DFT results

1. reaction Ir(EtCp)(chd)* + O* → Ir(chd)* + cyclo[C(CH2CH3)(O)CHCHCHCH]* on Ir(100), chd: 1,3-cyclohexadiene: harmonic transition-state theory on optB88-vdW//rev-vdW-DF2 (remark: the same calculation in rev-vdW-DF2 missed its lab check on barriers; an adsorbed state has a lower form, perhaps behind a barrier; DFT didn't follow the whole path) log10 of the forward rate constant in s⁻¹ at 200 °C, per site at unit coverages 8.1, log10 of the forward rate constant in s⁻¹ at 300 °C, per site at unit coverages 8.8, log10 of the forward rate constant in s⁻¹ at 400 °C, per site at unit coverages 9.3
2. elementary step N2H4* → NH2NH* + H* on the Ru(0001) surface precovered by 1.9 chd nm⁻², 1.59 nm² cell, chd: 1,3-cyclohexadiene: harmonic transition-state theory on r2SCAN+rVV10//rev-vdW-DF2 (remark: the same calculation in rev-vdW-DF2 missed its lab check on clean surfaces' barriers) log10 k_fwd (s⁻¹) at 200 °C 7.4, log10 k_fwd (s⁻¹) at 300 °C 8.5, log10 k_fwd (s⁻¹) at 400 °C 9.2, log10 of the backward rate constant in site⁻¹ s⁻¹ at 300 °C and unit coverages -1.5
3. step in which adsorbed CH3CH and adsorbed O react to give adsorbed CH2CH and adsorbed OH on Rh(100): harmonic transition-state theory on optB88-vdW//rev-vdW-DF2 (remark: the same calculation in rev-vdW-DF2 missed its lab check on barriers; a lower path, on which other bonds change too, may exist) log10 of the forward rate constant in s⁻¹ at 200 °C, per site at unit coverages 1.7, log10 of the forward rate constant in s⁻¹ at 300 °C, per site at unit coverages 3.5, log10 of the forward rate constant in s⁻¹ at 400 °C, per site at unit coverages 4.8, log10 of the backward rate constant in site⁻¹ s⁻¹ at 300 °C and unit coverages 1.6